Simulation summary

compound; symmetry; system; theory; remark; result
diiron boride (Fe2B); I4/mcm, No. 140; (101) surface plane, 6.4 Å film; PBEsol; -; "near-Fermi-level density of states (DOS, window half-width ≈ 0.2 eV) 0.836 states/eV per atom; degree of spin polarisation around EF -34.76 %; maximum site-projected spin moment 2.353 μB"
WTiIr2O8; Immm, No. 71; -; PET-OMat-S (machine-learned potential); -; bulk modulus B 239 GPa
zinc tin arsenide (ZnSnAs2); P-4m2, No. 115; substitutional Au impurity at the Zn site (Au_Zn), 1 in 8; r2SCAN+SOC; doubtful: it includes the strain energy of another functional's geometry; substitutional energy 1.3 eV
CrMoN2; P63/mmc, No. 194; substitutional Sn impurity at the Mo site (Sn_Mo), 1 in 8; PBE; doubtful; "cell parameter a 2.831 angstrom; lattice parameter c 10.82 angstrom; average distance from the dopant site to its 6 nearest neighbors 2.289 angstrom; ΔV_atom/V_atom 1.856 %"